Simulation summary

- CdS [Pm-3n]: r2SCAN+rVV10 principal component of the electric field gradient at the cadmium site -7.41 ×10²¹ V/m², quadrupole asymmetry parameter for cadmium 0.00, principal component of the electric field gradient at the sulfur site 0.78 ×10²¹ V/m², quadrupole asymmetry parameter for sulfur 0.00, unsigned quadrupole coupling constant (QCC) of S 1.30 MHz, highest nuclear quadrupole resonance frequency of sulfur 0.651 MHz